We ran r²SCAN+rVV10 on SmH2I (space group R-3m) and found that its electron band mass is 1.00 m_0. We ran r2SCAN on Sc<sub>2</sub>(CN<sub>2</sub>)<sub>3</sub> (space group R-3c, No. 167) and found that its electron band mass is 2.10 m_0. We ran r²SCAN+rVV10 on Tl<sub>3</sub>La<sub>2</sub>HoTe<sub>6</sub> (space group C2/m, No. 12) and found that its electron band mass is 0.84 m_0. We ran r²SCAN+rVV10 on Na<sub>2</sub>PuBr<sub>6</sub> (space group Pnnm, No. 58) and found that its electron band mass is 27.00 m_0. We ran r2SCAN on Sn<sub>3</sub>(PO<sub>4</sub>)<sub>2</sub> (space group P2<sub>1</sub>/c, No. 14) and found that its electron band mass is 1.10 m_0. When Ag3(SeO4)F (space group P-43m) is calculated with r2SCAN, the electron band mass is 0.35 m_0. When K<sub>2</sub>CdHfS<sub>4</sub> (space group P2/m, No. 10) is calculated with r2SCAN, the electron band mass is 0.63 m_0. When Tl<sub>2</sub>Ag(CO<sub>3</sub>)<sub>2</sub> (space group C2/m, No. 12) is calculated with r2SCAN, the electron band mass is 0.57 m_0. We ran r2SCAN on Gd<sub>2</sub>ReO<sub>5</sub> (space group I4/m, No. 87) and found that its electron band mass is 1.70 m_0. When Ca2TiMoO6 (space group P2_1/c) is calculated with r²SCAN+U, the electron band mass is 1.00 m_0. We ran r2SCAN on MgV<sub>2</sub>O<sub>6</sub> (space group Amm2, No. 38) and found that its electron band mass is 2.40 m_0. We ran r2SCAN on Ba3SrSb2O9 (space group P-1) and found that its electron band mass is 0.45 m_0.